bare (10-10) surface of wurtzite ZnO, etch step Cl2(g) → Cl (on 1 O and 1 Zn) + Cl (on 2 Zn), with the surface's Zn-O formed, and Zn-O parted (Cl2 breaking its Cl-Cl bond), computational cell spanning 1.34 nm² in the surface plane by r²SCAN+rVV10 (remark: so low a frequency is only rough) => lower bound on the transition state's imaginary frequency 28 cm-1
β-Ga₂O₃(010) hydroxylated to 5.8 terminal OH and 5.8 bridging OH per nm², etch step *Ga + *OH + HF(g) + HF(g) → *Ga-F + HF(g) + H2O(g) (HF turning OH into H2O, with a second HF as the proton's relay), computational cell spanning 1.37 nm² in the surface plane by r²SCAN+rVV10 (remark: the saddle covers only a later part of the step; so low a frequency is only rough) => lower bound on the transition state's imaginary frequency 37 cm-1
Ge(100)-(2×1):H with one H per dimer atom, etch step (*Ge)2(*GeH)Ge(OCH3) + H2O(g) → (*Ge)2Ge(OCH3)(OH) + *GeH2 (H2O breaking the Ge-Ge dimer bond), computational cell spanning 1.28 nm² in the surface plane by r²SCAN+rVV10 (remark: so low a frequency is only rough) => lower bound on the transition state's imaginary frequency 123 cm-1
Si(110):F (1 F per top Si), etch step (*Si)(*SiF)2SiF + F2(g) → (*Si)(*SiF)SiF2 + *SiF2 (F2 breaking the Si-Si chain bond), computational cell spanning 1.25 nm² in the surface plane by r²SCAN+rVV10 (remark: so low a frequency is only rough) => lower bound on the transition state's imaginary frequency 145 cm-1
α-cristobalite SiO₂(101) surface with 4.9 single silanol groups/nm², reaction O-P(NMe2)2* + H2O → O-P(NMe2)(OH)* + HNMe2 (co-reactant's ligand exchange; following O-H* + P(NMe2)3 → O-P(NMe2)2* + HNMe2; the grafted P is bonded to one O of the surface), calculated in a cell of 1.63 square nanometers by r²SCAN+rVV10 (remark: so low a frequency is only rough) => lower bound on the transition state's imaginary frequency 136 cm-1